indium gallium zinc oxide (InGaZnO$_4$) (space group P2/m), iron dopant on a gallium site ($\mathrm{Fe_{Ga}}$), Ga and Zn ordered in rows, charge 0, spin 5/2, about Cs symmetry, nucleus: O with 1 Ga at 1.88 Å, 1 Fe at 1.92 Å and 1 Zn at 1.99 Å, 1.92 Å from the atom with the most spin, mean of 2 alike / r2SCAN on HSE06 geometries / e²qQ/h for ¹⁷O: 4.05 MHz / spin density integrated over the atom's Voronoi cell: 0.163 electrons